r²SCAN+rVV10 predicts that tetrakis(dimethylamido)hafnium adsorbed on a full inhibitor layer of pentanenitrile (bound by BuCN → C5H8N* + ½ H2; 2.5 per nm²), less one molecule per cell, on bare Ru(0001) (1.57 nm² cell) has a shortest distance from the molecule's Hf to the surface's Ru of 3.44 Å, a shortest distance from the molecule's N to the surface's Ru of 2.23 Å, a shortest distance from the molecule's Hf to an inhibitor's N of 2.29 Å, a height of the precursor's Hf above the undisturbed layer's top heavy atom of 0.3 Å and a net Bader charge of the adsorbed molecule of 0.20 e.

transition-state theory on rev-vdW-DF2//r²SCAN+rVV10 predicts that the reaction [C8H17O3P]H* + MoCl5 → [C8H17O3P]MoCl4* + HCl at a full inhibitor layer of octylphosphonic acid (bound by OctPO3H2 + OH* → PC8H18O3* + H2O; 4.1 per nm²), less one molecule per cell, on amorphous SiO2 surface bearing 4.1 OH groups per nm² (1.45 nm² cell, gas at 10 Pa) (remark: not checked against measurements; a chelated product may be lower; from a constrained structure, not a true saddle; one patch of a glass that a learned potential made; the products lie above the transition state; the reference layer relaxed to a lower form; the slab has a lower form; with estimated vibrations) has a log10 of the net rate per site in s⁻¹, ignoring competing reactions (250 °C) of -7.5, a log10 of the net rate per site in s⁻¹, ignoring competing reactions (400 °C) of -5.9 and a log10 of the net rate per site in s⁻¹, ignoring competing reactions (550 °C) of -5.0.